PBE run on Pt6TiSi6 (No. 191), at 10 GPa (remark: doubtful) finished: density of states within about 0.4 eV of the Fermi level = 0.522 states/eV per atom
PBEsol run on Al8C3Ge3 (No. 12) finished: density of states within about 0.4 eV of the Fermi level = 0.223 states/eV per atom
revPBE run on YFe2 (P63/mmc), +2.25% biaxial strain in the (0001) plane finished: density of states within about 0.4 eV of the Fermi level = 0.999 states/eV per atom, spin polarisation near the Fermi level = -25.82 %, largest spin moment on one atom = 1.969 μB [experiment: unstrained YFe2 (cubic, Fd-3m): ordered moment 1.77 μB (for Fe, from net magnetization and neutron Y moment)]
RPBE run on Ru2CuP2I2 (No. 216) finished: density of states within about 0.4 eV of the Fermi level = 0.434 states/eV per atom
PBEsol run on Cr7WN8 (No. 156), on the lattice of WMo7N8 (remark: doubtful) finished: density of states within about 0.4 eV of the Fermi level = 0.759 states/eV per atom
PBE run on Fe4CuCaO8 (No. 160) finished: density of states within about 0.4 eV of the Fermi level = 0.609 states/eV per atom, spin polarisation near the Fermi level = -11.86 %, largest spin moment on one atom = 3.523 μB
LAK run on PbSi7C4Ge4 (No. 156) finished: density of states within about 0.4 eV of the Fermi level = 0.234 states/eV per atom
AM05 run on NiCu2O3 (No. 131), +2.4% uniaxial strain along [110], other dimensions held finished: density of states within about 0.4 eV of the Fermi level = 0.637 states/eV per atom